At the r2SCAN level, Cu$_{7}$Au (Fm$\bar{3}$m, cubic) shows a nearest-neighbour Cu–Au distance of 2.59 Å and a Cu–Cu nearest-neighbor distance of 2.59 Å.
At the r2SCAN+U level, Cu$_{2}$NiF$_{9}$ (C2, monoclinic) shows a copper 3d occupation number per atom of 8.6, a copper 3d band centre (filled states only, valence band top at zero) of -3.04 eV, a nickel 3d occupation number per atom of 7.6, a nickel 3d band centre (filled states only, valence band top at zero) of -4.22 eV, a fluorine 2p occupation number per atom of 5.6 and a fluorine 2p band centre (filled states only, valence band top at zero) of -1.78 eV.
At the r2SCAN level, Ho$_{11}$In$_{6}$Si$_{4}$ (I4/mmm, tetragonal) shows an average volume per atom of 24.8 A^3/atom.
According to HSE06, C$_{7}$H$_{12}$AgBrN$_{2}$O$_{7}$S (P$\bar{1}$, triclinic) has a calculated energy band gap of 3.64 eV.